Computed values

- HfO2(-111) (monoclinic, clean surface), N atom (bonded to 2 C and Hf) of intact adsorbed HfCp(NMe2)3, coverage 0.76 per nm²: PBEsol ΔSCF on r²SCAN+rVV10 geometries (remark: its lab check passed, but had no case like this) N 1s core-level binding energy (CLBE, from the surface's pre-adsorption vacuum level, aligned to one measured peak) 402.65 eV
- hydroxylated α-Al2O3(0001) slab carrying 15.3 bridging OH groups per square nanometer of surface, N atom (in NH2; bonded to 2 H, and to O of the surface; accepting an H bond from O) of reacted NH (turned into NH2 (with H from the slab, on O)), coverage 0.73 per nm²: PBEsol ΔSCF on r²SCAN+rVV10 geometries (remark: other products may be lower) N 1s core-level binding energy (CLBE, from the surface's pre-adsorption vacuum level, aligned to one measured peak) 404.49 eV
- amorphous Si2N2O with 1.7 NH2, 3.4 OH and 3.4 NH per nm², surface N atom (bonded to 2 H and 2 Si; donating an H bond to N, donating an H bond to O; 2.1 Å below the adsorbate-free surface's top heavy atom) beside reacted hexafluoroacetylacetone (enol) (split into C5HF6O2 (with no bond to the surface) and H (on N)), coverage 0.85 per nm²: PBEsol ΔSCF on r²SCAN+rVV10 geometries (remark: its lab check passed, but had no case like this; one small patch, and a learned potential made the glass; the surface is metastable, as it has a lower form; other products may be lower) N 1s core-level binding energy (CLBE, from the surface's pre-adsorption vacuum level, aligned to one measured peak) 404.04 eV, N 1s chemical shift referenced to the substrate's own N 1s line 1.75 eV
- pristine CoSi2(111) terminated by a complete Si–Co–Si triple layer, N atom (bonded to 3 Si, and to Si of the surface) of intact adsorbed trisilylamine, coverage 0.91 per nm²: PBEsol ΔSCF on r²SCAN+rVV10 geometries (remark: its lab check passed, but had no case like this; at best metastable, as a reacted form is lower) binding energy of the N 1s photoemission line (zero at the Fermi level, calibrated using one measured line) 398.74 eV
- β-Si3N4(0001) with 6.0 Si-H and 6.0 NH per nm², surface N atom (bonded to H and 2 Si; 0.2 Å below the surface's top heavy atom; one of 9 alike): r²SCAN ΔSCF on r²SCAN+rVV10 geometries (remark: its lab check passed, but had no case like this) N 1s binding energy (referenced to the vacuum level, calibrated to one measured line) 402.17 eV, N 1s chemical shift referenced to the substrate's own N 1s line 0.68 eV, initial-state component of the N 1s binding energy shift with respect to the substrate line 0.28 eV, final-state (screening) contribution to the N 1s binding energy shift from the substrate line 0.40 eV
- hydroxylated α-cristobalite SiO2(101) (single silanols, 4.9 OH/nm²), N atom (in C10H24MoN3; bonded to C and Mo; accepting an H bond from O; one of 2 alike) of the adsorbed product of the step O-H* + Mo(NtBu)2(NMe2)2 → O-Mo(NtBu)2(NMe2)* + HNMe2, coverage 0.61 per nm²: PBEsol ΔSCF on r²SCAN+rVV10 geometries (remark: its lab check passed, but had no case like this; the product may have lower forms) N 1s core-level binding energy (CLBE, from the surface's pre-adsorption vacuum level, aligned to one measured peak) 402.97 eV
- amorphous InGaZnO4 with 6.9 OH groups/nm², N atom (bonded to 2 C and Zr, and to Ga of the surface; N-C 1.47 to 1.48 Å, N-Zr 2.26 Å, N-surface Ga 2.07 Å) of intact adsorbed ZrCp(NMe2)3, coverage 0.86 per nm²: r²SCAN ΔSCF on r²SCAN+rVV10 geometries (remark: its lab check passed, but had no case like this; one small patch, and a learned potential made the glass; the surface is metastable, as it has a lower form; at best metastable, as a reacted form is lower) N 1s core-level binding energy (CLBE, from the surface's pre-adsorption vacuum level, aligned to one measured peak) 403.79 eV
- bare TiN(100) surface, N atom (bonded to O, and to Ti of the surface) of intact adsorbed NO, coverage 0.86 per nm²: PBEsol ΔSCF on r²SCAN+rVV10 geometries (remark: its lab check passed, but had no case like this) binding energy of the N 1s photoemission line (zero at the Fermi level, calibrated using one measured line) 397.30 eV, N 1s chemical shift referenced to the substrate's own N 1s line -0.13 eV
- gaseous (cyclopentadienyl)tris(dimethylamido)zirconium (ZrCp(NMe2)3), N atom (bonded to 2 C and Zr; one of 3 alike), isolated molecule: RPBE ΔSCF on r²SCAN+rVV10 geometries (remark: its lab check passed, but lacked some of these elements) N 1s binding energy (referenced to the vacuum level, calibrated to one measured line) 402.82 eV, N 1s BE shift from N with 3 bonded H neighbors in NH3 vapor -2.70 eV
- bare Mo(110) slab, N atom (bonded to 2 C and Sn, and to Mo of the surface; one of 2 alike) of intact adsorbed Sn(NMe2)4, coverage 0.89 per nm²: r²SCAN ΔSCF on r²SCAN+rVV10 geometries (remark: its lab check passed, but had no case like this; at best metastable, as a reacted form is lower) binding energy of the N 1s photoemission line (zero at the Fermi level, calibrated using one measured line) 398.04 eV
- Ru(0001), with a quarter layer of O in hcp hollows (2×2), N atom (in C6H18HfN3; bonded to 2 C and Hf, and to Ru of the surface) of the adsorbed product of the step Hf(NMe2)4 → Hf(NMe2)3* + NMe2*, coverage 0.99 per nm²: PBEsol ΔSCF on r²SCAN+rVV10 geometries (remark: its lab check passed, but had no case like this; the product may have lower forms) binding energy of the N 1s photoemission line (zero at the Fermi level, calibrated using one measured line) 398.40 eV
- GaN(0001) surface with 3/4 of the topmost Ga atoms terminated by NH2 and the remaining 1/4 by NH3, surface N atom (bonded to 2 H and Ga; accepting 2 H bonds from N, donating 2 H bonds to N; level with the surface's top heavy atom; one of 9 alike): r²SCAN ΔSCF on r²SCAN+rVV10 geometries (remark: its lab check passed, but had no case like this; the slab has an unscreened polarization field) N 1s binding energy (referenced to the vacuum level, calibrated to one measured line) 401.86 eV, final-state (screening) contribution to the N 1s binding energy shift from the substrate line 1.31 eV